Calculated properties

the D019 SnNi$_{3}$ (0001) surface (4.3 Å film) was studied in optB88-vdW, where its density of states within about 0.2 eV of the Fermi level equals 1.457 states/eV per atom. A sheet of ScGe$_{2}$SbSe$_{5}$ was studied in GGA-PBE, where its computed widest gap near the Fermi level equals 0.732 eV and its computed gap between filled and empty levels equals 0.732 eV. In the lab, NiSi (Pnma) shows a formation enthalpy of -89.6 kJ/mol (298 K). Within WC, MnP-type nickel monosilicide (Pnma, no. 62) (remark: doubtful: it includes the strain energy of another functional's geometry) is found to have an energy of formation of -0.56 eV per atom. Within PET-MAD-S 1.6+D3(BJ) (machine-learned potential), a sheet of 2H-gallium(II) sulfide (3 layers) is found to have a cleavage energy of 0.31 J/m². A (110)-oriented surface of hafnium titanium carbide (Hf$_{2}$TiC$_{3}$) (I4/mmm, no. 139) (4.5 Å film) was studied in r²SCAN, where its surface energy equals 1.86 J/m². Within GGA-PBE, ordered SiSe$_{1.5}$S$_{0.5}$ (C2, no. 5) is found to have an energy of formation of -0.47 eV per atom. Within WC, tantalum niobium carbide (Ta$_{2}$Nb$_{2}$C$_{3}$) (R3m, no. 160) is found to have a density of states within about 0.4 eV of the Fermi level of 0.382 states/eV per atom. Si3GeN4O2 (P1) was studied in SevenNet-0 (machine-learned potential), where its energy of mixing from Ge2N2O and Si2N2O in the Cmc21 structure equals 1.767 meV/atom. ordered In$_{0.75}$Al$_{0.25}$N (P3m1, no. 156) was studied in GGA-PBEsol, where its energy of formation equals -0.32 eV per atom. The (10-10) surface of Pb4S3Se (R-3m) (6.2 Å film) was studied in GGA-PBE, where its ionization potential equals 4.60 eV. Within GGA-PBEsol, manganese replacing molybdenum ($\mathrm{Mn_{Mo}}$) (site 1 of 2) in molybdenum mononitride (P6$_{3}$/mmc, no. 194) (25% Mn) is found to have a density of states within about 0.4 eV of the Fermi level of 0.475 states/eV per atom, a spin polarisation near the Fermi level of 20.02 %, a net spin moment of the cell of 2.112 μB and a largest spin moment on one atom of 2.164 μB. ordered Sc$_{0.75}$In$_{0.25}$N (Pm-3m, no. 221) was studied in GGA-PBEsol (remark: doubtful: it includes the strain energy of another functional's geometry), where its energy of mixing from InN and ScN in the Fm-3m structure equals 56.62 meV/atom.